Calculated properties

With r²SCAN, we obtain for a substitutional Al impurity at the Si site complexed with a substitutional S impurity at the O site (Al_Si–S_O) in quartz (SiO2) [P3_221, #154] (charge 0, C1 symmetry, atom: the defect's Al, with 3 O and 1 S as neighbours) a single-atom (Einstein) wavenumber (stiffest axis, with all other atoms held) of 641 cm-1, a single-atom (Einstein) wavenumber (middle axis, with all other atoms held) of 581 cm-1 and a single-atom (Einstein) wavenumber (softest axis, with all other atoms held) of 325 cm-1. Calculations on GaN in the flat-layer P6_3/mmc-type hexagonal structure (planarity imposed), 4.17% of cation sites occupied by B (+3% biaxial strain relative to the wurtzite phase's (0001) plane, one Ga46B2N48 SQS cell) with HSE06 on r2SCAN+rVV10 geometries (remark: not checked against measurements) yield a highest filled level relative to the wurtzite film's (aligned at the anions) of 0.18 eV and a lowest empty level relative to the wurtzite film's (aligned at the anions) of 0.18 eV.